Simulation summary

Formula & Space group & Functional & Formation energy [eV/atom] \\
\hline
magnesium silicon nitride & R-3m & PBE+D3(BJ) & -1.07 \\
Mn2Cr3O8 & P63mc & PBE+U & -2.11 \\